Calculated properties

We ran HSE on paramontroseite vanadium dioxide (-2.4% (010) biaxial strain) and found that its largest spin moment on one atom is 0.878 μB, its energy relative to the unstrained cell is 8.612 meV/atom and its mean in-plane stress, positive in tension is -5.248 GPa.
We ran GGA-PBEsol on Ru₂NiAl₃ (Cmmm) and found that its volume is 12.7 Å³/atom.
We ran GGA-PBEsol on IrRuNi₂Si₂ (P4mm) and found that its magnetic moment is 0.03 μB/atom.
We ran BEEF-vdW on AgZr₂Al (P4/mmm) and found that its elastic constant C13 is 84.04 GPa, its elastic constant C33 is 146.1 GPa, its elastic constant C44 is 72.65 GPa, its Poisson's ratio (Hill average) is 0.310, its longitudinal speed of sound in a polycrystal is 4.912 km/s and its transverse speed of sound in a polycrystal is 2.576 km/s.
We ran r²SCAN on BeCd₂O₃ (Imm2) and found that its formation energy is -1.66 eV/atom.
We ran r²SCAN on ZrRhNiCu (Pmmm) (+1.5% [001] uniaxial strain) (remark: without LO-TO splitting) and found that its highest zone-center phonon is 232 cm-1.
In experiments on HfSi (Pnma), the formation enthalpy is -34 kcal/mol (298 K, listed as formation energy). When FeB-type HfSi (Pnma) is calculated with HSE (remark: doubtful: it includes the strain energy of another functional's geometry), the formation energy is -0.89 eV/atom.
When ordered Hf₀.₂₅Zr₀.₇₅C (Cm) (using the HfZr₃B₄ cell parameters) is calculated with optB88-vdW, the density of states within about 0.2 eV of the Fermi level is 0.168 states/eV per atom.
When KTlO (R-3m) is calculated with DFT-LDA, the electron effective mass is 0.27 m_e.
When LaCr₂SiGeC (P4mm) is calculated with r²SCAN (remark: doubtful: the cell and its end members may not have kept one structure), the energy of mixing from LaCr2Si2C and LaCr2Ge2C in the P4/mmm structure is -28.09 meV/atom.
When Hf₃NbCN₂ (I4mm) is calculated with MACE-MPA-0 (machine-learned potential), the volume is 13.2 Å³/atom.
We ran HSE12 on TiIr₂Au (P4/mmm) (using the TiIr₂Cu cell parameters) and found that its computed band gap is 0.00 eV.
We ran GGA-PBEsol on Ga2SSe2 (I41md) and found that its elastic Debye temperature is 184.9 K.
When Sc₃MgO (Pm-3m) is calculated with vdW-DF-C09, the density of states within about 0.2 eV of the Fermi level is 0.537 states/eV per atom.
When RaMgPH (P3m1) (-1% biaxial strain in the (0001) plane) is calculated with rVV10+SOC, the computed band gap is 1.97 eV.
We ran GGA-PBEsol on ZrTa2Nb3 (P4/mmm) and found that its bulk modulus is 162 GPa.
When YTlS₂ (R-3m) is calculated with GGA-PBEsol, the volume is 25.1 Å³/atom.
In experiments on unstrained CoAl (Pm-3m), the band gap is 0 eV (metallic, no gap). We ran rSCAN on B2 cobalt aluminide (+1.2% shear deformation between [110] and [001]) and found that its computed band gap is 0.00 eV.
We ran r²SCAN on Ta2O5 (Cmmm) (+1.2% shear strain between [100] and [010]) and found that its lowest optical phonon at the zone centre (negative if imaginary) is -32.10 cm⁻¹.
We ran SCAN on ScAg₄Al (F-43m) (remark: doubtful) and found that its density of states within about 0.2 eV of the Fermi level is 0.220 states/eV per atom.
We ran r²SCAN on Mg2HgZnTe2S2 (Fmm2) and found that its formation energy is -0.88 eV/atom.
When HfZrGe (P4/nmm) is calculated with GGA-PBEsol, the elastic constant C33 is 280.9 GPa, the elastic constant C44 is 70.40 GPa and the Poisson's ratio (Hill average) is 0.297.
When BeNa2SiSe4 (I-4) is calculated with r²SCAN, the hole mass (harmonic mean over directions) is 0.551 m_e and the highest zone-centre vibration of the computed cell is 485.6 cm⁻¹.
We ran GGA-PBEsol on Au4Si (I-42m) and found that its density of states within about 0.2 eV of the Fermi level is 0.127 states/eV per atom, its Drude plasma energy (mean over directions) is 3.795 eV, its Drude plasma energy (in the basal plane) is 3.559 eV, its Drude plasma energy (along c) is 4.227 eV, its resistivity times mean free path, ρλ (mean over directions) is 31.08 10⁻¹⁶ Ω m² and its resistivity times mean free path, ρλ (in the basal plane) is 33.42 10⁻¹⁶ Ω m².